formula  case  theory  remark  result
splitting of CH$_{3}$C(CH)NCHCH* into CH$_{3}$CCH* and CHCHN* on the (010) face of NiSi terminated by nickel and silicon (b the shortest axis, c the longest)  -  RPBE//rev-vdW-DF2  -  activation barrier relative to the adsorbed reactant 1.33 eV
CH$_{3}$CHCHC* dissociation to CH$_{2}$CHCHC* and H* on Mo/Si-terminated t-MoSi$_{2}$(110)  -  optB88-vdW//rev-vdW-DF2  the same calculation in rev-vdW-DF2 missed its lab check  activation barrier relative to the adsorbed reactant 1.16 eV
dissociative step CoH → Co + H with all species adsorbed on Co/Si-terminated CoSi$_{2}$(110)  -  RPBE//rev-vdW-DF2  -  activation barrier relative to the adsorbed reactant 0.30 eV
HCO(a) → CH(a) + O(a) on the Mo(110) surface with a preadsorbed oxygen density of 10.7 atoms/nm²  slab area 1.12 × 10⁻¹⁴ cm² per cell  optB88-vdW//rev-vdW-DF2  the same calculation in rev-vdW-DF2 missed its lab check on clean surfaces' barriers; the layer has a lower arrangement that the search missed  activation barrier relative to the adsorbed reactant 0.58 eV; reverse E$_{a}$ relative to isolated adsorbed products 1.92 eV; ΔE$_{TS}$ relative to the clean surface (gas-phase reference for both) 0.81 eV
reaction Rh(hfac)(CO)2* → Rh(CO)2* + hfac* on Rh(111) precovered with 4.5 C2H5 per nm²  1.57 nm² cell, hfac: hexafluoroacetylacetonate  rev-vdW-DF2  this method missed its lab check on clean surfaces' barriers  activation barrier relative to the adsorbed reactant 1.95 eV; energy of the activated complex relative to the reactant in the gas phase -0.35 eV; ΔE$_{TS}$ relative to the clean surface (gas-phase reference for both) 2.17 eV
AlFI* → AlI* + F* step on Al-terminated D0₂₃-ZrAl$_{3}$(110)  -  RPBE//rev-vdW-DF2  -  activation barrier relative to the adsorbed reactant 0.43 eV
*SiH$_{3}$N(CH$_{3}$)$_{2}$ decomposition to *N(CH$_{3}$)$_{2}$ + *SiH$_{3}$ over the Si-terminated (10-12) facet of TaSi$_{2}$ already covered by 6.5 I adatoms per nm²  slab area 1.53 × 10⁻¹⁴ cm² per cell  RPBE//rev-vdW-DF2  the surface itself rearranges; an adsorbed state may be short-lived; it may split as it lands; the layer rearranges into a higher form than its reference, and a lower one may exist; the search may have missed a lower arrangement of the layer; the reactant is unbound in this method, so this means little  activation barrier relative to the adsorbed reactant 4.19 eV
reaction Hf(CH3O)(MeCp)2(NH)* → Hf(CH3O)(MeCp)2* + NH* on Hf/N-terminated HfN(100)  -  rev-vdW-DF2  this method missed its lab check  activation barrier relative to the adsorbed reactant 1.35 eV
Ru(C2H5)Cp(CO)2* → Ru(CH3CH)Cp(CO)2* + H* on Ru(10-15) with 8.9 co-adsorbed CO per nm²  slab area 1.69 × 10⁻¹⁴ cm² per cell  RPBE//rev-vdW-DF2  the reactant is unbound in this method, so this means little; the top lies below the separated reactants or products  activation barrier relative to the adsorbed reactant -0.25 eV
HCN(a) → CH(a) + N(a) on the Ir(111) surface with a preadsorbed nitrogen density of 3.9 atoms/nm²  slab area 1.03 × 10⁻¹⁴ cm² per cell  RPBE//rev-vdW-DF2  the barrier may be too high, as the path starts above the reactants' lowest state; the layer rearranges into a higher form than its reference, and a lower one may exist  activation barrier relative to the adsorbed reactant 1.50 eV; reverse E$_{a}$ relative to isolated adsorbed products 1.62 eV; ΔE$_{TS}$ relative to the clean surface (gas-phase reference for both) 0.81 eV
Al(C$_{2}$H$_{5}$)$_{2}$* dissociating to Al(C$_{2}$H$_{5}$)* + C$_{2}$H$_{5}$* on Al/Cu-terminated θ-CuAl$_{2}$ (101)  -  optB88-vdW//rev-vdW-DF2  the same calculation in rev-vdW-DF2 missed its lab check  activation barrier relative to the adsorbed reactant 0.47 eV
elementary step SiClF$_{3}$* → SiF$_{3}$* + Cl* at the Si/Ti-terminated (0001) surface of Ti$_{5}$Si$_{3}$  -  rev-vdW-DF2  this method missed its lab check; the program warned about an electronic state  activation barrier relative to the adsorbed reactant 0.46 eV; energy of the activated complex relative to the reactant in the gas phase -1.40 eV